First-principles data

| formula | symmetry | case | theory | remark | result |
|---|---|---|---|---|---|
| Sc2SbS(001) | Pnma, orthorhombic | slab thickness = 13.1 Å | vdW-DF-cx | doubtful: it includes the strain energy of another functional's geometry | E_surf 1.67 J/m² |
| kyanite (Al2SiO5) | P-1 | In substituting for Al (site 2 of 4), 1 in 8 | HSE06 | - | a-axis lattice constant 5.660 Å; b 7.210 Å; lattice parameter c 7.946 Å; mean dopant-site bond length (CN = 6) 2.107 Å; relative variation of the volume per atom 4.044 % |
| HfPo(11-20) | P63/mmc, hexagonal | slab thickness = 5.6 Å | r2SCAN | - | average distance from each atom to its closest neighbor 2.912 Å; extent of the slab's atomic coordinates along the surface normal 4.424 Å; shortest interatomic distance 2.838 Å |
| cobalt zirconium silicide (Co2Zr3Si4) | C2/m, monoclinic | Hf atom occupying a Zr lattice site (HfZr) (8-fold site), 16.7% Hf substitution | r2SCAN | - | density of states within about 0.4 eV of the Fermi energy 0.562 states/eV per atom |
| CaSc4Zn5 | P4/mmm | - | PET-OMAD-S (machine-learned potential) | - | atomic volume 18.9 Å³/atom |
| scandium titanium rhodium boride (Sc2TiRh5B2) | P4/mbm, tetragonal | Se atom occupying a B lattice site (SeB), 1-in-8 replacement | HISS | - | density of states within about 0.4 eV of the Fermi energy 0.196 states/eV per atom |
| Na2LaSbTe4 | P2/m, monoclinic | S atom occupying a Te lattice site (STe) (next to 1 La, 3 Na and 2 Sb), 1-in-16 replacement | PBEsol | - | calculated max. energy gap near E_F 0.838 eV; calculated electronic gap between occupied and empty levels 0.838 eV |
| Mg2HfZrRh2Ga2 | P-4m2, tetragonal | - | PBEsol | - | optical constant n at 193 nm 1.308; imaginary part of the refractive index at 193 nm 2.021 |